compound  symmetry  system  functional  longest Si bond length in the first coordination shell [Å]
monoclinic silicon(IV) oxide  C2  -1.6% biaxial strain in the (010) plane  hybrid DFT (HSE06)  1.610